DFT results

Compound & Space group & Theory & Result \\
\hline
CaScO$_5$As & C2/c & r2SCAN & ∂E$_g$/∂p 15.1 meV/GPa; calculated derivative of the band gap with respect to ln V -1.42 eV; calculated slope of the minimum direct gap vs. ln(V/V$_0$) -1.42 eV; K 93.6 GPa \\
IrCo$_2$Mo & Cmcm & r2SCAN & bulk elastic modulus 266 GPa \\
InMgAgF$_6$ & P4$_2$nm & r2SCAN & ∂E$_g$/∂p -19.7 meV/GPa; calculated derivative of the band gap with respect to ln V 1.67 eV; calculated slope of the minimum direct gap vs. ln(V/V$_0$) 1.39 eV; K 84.6 GPa \\
Mg2HgCdSe4 & I-42m & r2SCAN+rVV10 & EFG V$_{zz}$ (Se) 10.6 ×10²¹ V/m²; EFG asymmetry (Se) 0.82 \\
V$_2$TiLiO$_6$ & P1 & r2SCAN+U & m(Ti) 0.05 μ_B \\
ZnPdCaGe$_2$ & I$\bar{4}$m2 & r2SCAN & σ$_{abs}$/V for a small spherical nanoparticle in water at λ = 400–700 nm 14 μm²/μm³; σ$_{abs}$/V for a small spherical nanoparticle in water at λ = 700–1350 nm 10 μm²/μm³ \\
MnV$_3$Ti$_2$ & R$\bar{3}$m & r2SCAN & absolute value of eQV_zz/h at the vanadium nucleus 2.35 MHz; highest ν$_{NQR}$(V) 0.503 MHz; EFG V$_{zz}$ (Mn) 3.84 ×10²¹ V/m²; EFG asymmetry (Mn) 0.00; absolute value of eQV_zz/h at the manganese nucleus 30.6 MHz; highest ν$_{NQR}$(Mn) 9.19 MHz \\
FeSc$_2$C$_2$ & Pnma & HSE06 & calculated electronic band gap 0.00 eV \\